B for Si in plane 3 (site 2, with 4 Si as neighbours) at a contact of amorphous Ti0.50Si0.50 on Si, sample 26 by r2SCAN (VASP, relaxed) → energy of segregation from the bulk -0.786 eV, change in n-type Schottky barrier height 0.314 eV, dopant-induced volume change -11.8 Å^3
O-to-O hopping of aluminum across Si⁴⁺ in glassy SiO2 (model A, around site 79, ∠SiOSi = 137° and 138°) by HSE → total-energy change for the migration step 0.184 eV, E_mig 2.03 eV
Si diffusion via O–Si⁴⁺–O at the SiO2/Si(110) interface (model B, hop around site 9, ∠Si–O–Si = 130° and 122°) by HSE → ΔEf referenced to the same atom in the Si crystal 3.93 eV, total-energy change for the migration step -1.61 eV, E_mig 0.652 eV
P-on-Si defect in atomic layer 5 (site 1, next to 4 Si atoms) of the Si/amorphous Ti0.50Si0.50 junction, sample 17 by HSE06 + spin-orbit coupling → energy of segregation from the bulk -0.498 eV, change in n-type Schottky barrier height -1.01 eV
Σ19(331) grain boundary in Cu with S in hole 1 and S in hole 2, in a 2-fold cell by PET-MAD (a learned potential, grain ang: 18, relaxed ang: 13) → segregation energy normalized by the number of defects -0.732 eV, grain-boundary energy γGB 0.0659 J/m2, excess volume per unit area 1.21 angstrom
variant 2 of the Ru (11-23) GB by LDA (CP2K, on a learned potential's structure, mesh ang: 28, transmission mesh ang: 130) → area-specific resistance 0.6457 fΩ m²
O adsorbed on monolayer Tc on Ir(111) by PET-MAD (a learned potential) → E_ads(O) at 1/4 ML -4.44 eV, differential O chemisorption energy (1/4 → 1/2 ML) -4.26 eV, E_ads(O) from 1/2 to 1 ML -3.97 eV, O–surface stretching frequency at 1/4 ML 508 1/cm
carbon atom moving along the Si⁰–Si³⁺–O pathway in model A of the interface between (001) silicon and SiO2 (entry 1, with Si–Si distance 2.39 Å and Si–O–Si angle 118°) by PET-MAD (a learned potential) → total-energy change for the migration step 3.51 eV, E_mig 3.90 eV